(0 1 0)-oriented Hf2MoPtSi2 surface (Pmc21), 15.4-Å-thick slab; rev-vdW-DF2; density of states within about 0.2 eV of the Fermi level 0.773 states/eV per atom
(11-20)-oriented CaLaNi4Ge2 surface (P-6m2), 6.1-Å-thick slab; DFT-PBEsol (remark: doubtful); density of states within about 0.2 eV of the Fermi level 0.640 states/eV per atom
(11-20)-oriented Pt2Cu3Al2 surface (R3m), 4.1-Å-thick slab; BEEF-vdW; density of states within about 0.2 eV of the Fermi level 0.673 states/eV per atom
TiMoTaC3 (C2/m), (010) surface, 9.3 Å film; MS-PBEl; density of states within about 0.2 eV of the Fermi level 0.457 states/eV per atom